Calculated properties

DLPNO-CCSD(T)/CBS//B3LYP-D4 plus ωB97M-V/SMD solvation predicts that the formation of Si(OH)4 and ZrCl(OH)3 from HCl and Zr(OH)3(OSi(OH)3) in an aqueous medium (undissociated molecules at 1 mol/L in pure water, no explicit solvent) (remark: checked against only a few measurements) has a change in Gibbs energy on reaction at 25 °C of -29.2 kJ/mol. PBE0-D3(BJ)/SMD//B3LYP-D4 predicts that the aqueous transformation of the reactants H2O2 and Zn(OH)(OGa(OH)2(H2O))(H2O)2 into the products Ga(OH)2(OOH)(H2O) and Zn(OH)2(H2O)2 (undissociated molecules at 1 mol/L in pure water, no explicit solvent) (remark: checked against only a few measurements) has a change in Gibbs energy on reaction at 25 °C of 82.7 kJ/mol. ωB97M-V/C-PCM//B3LYP-D4 gives the aq. reaction producing CH3COOH + SiF3(OSiH3) from CH3C(O)OOH + SiF3(SiH3) (undissociated molecules at 1 mol/L in pure water, no explicit solvent) (remark: checked against only a few measurements) a change in Gibbs energy on reaction at 25 °C of -538.1 kJ/mol. r²SCAN-D4/SMD//B3LYP-D4 gives CH3COOH + Si(CH3)(OSiH3)3 → Si(CH3)(OSiH3)2(OC(O)(CH3)) + SiH3(OH) in water (undissociated molecules at 1 mol/L in pure water, no explicit solvent) (remark: checked against only a few measurements) a change in Gibbs energy on reaction at 25 °C of 25.2 kJ/mol.